First-principles data

According to HISS, the N interstitial (N_i) in monoclinic hafnia (overall spin moment 0 μB when the defect charge is +3, 1 μB when it is +2) (remark: such barriers missed their lab check, and real ones can be far lower) has a Marcus capture barrier (electron capture at charge +3) of 2.40 eV.
According to HSE06 on r²SCAN+rVV10 geometries, the polar Pca2₁ phase of HfO2 with 6.25 cat.% Y and 6.25 cat.% Ta (0 GPa, one Hf28Y2Ta2O64 quasirandom supercell, lowest of the unconstrained ferroelectric switching paths found, 32 formula units) (remark: not checked against measurements) has a switching barrier of 66.5 meV per formula unit.